{"formula": "coincidence interface of Cu(111) with N-terminated wurtzite AlN(000-1)", "case": "13:9 heterointerface supercell, azimuthal angle 13.9°, misfit strain of -2.2% and -2.2% accommodated in AlN", "xc": "DFT-PBEsol", "remark": "not checked against measurements; an idealized interface; the clean interface may be only metastable", "work of cleaving inside the Cu, leaving its interfacial layer attached [J/m2]": 3.47}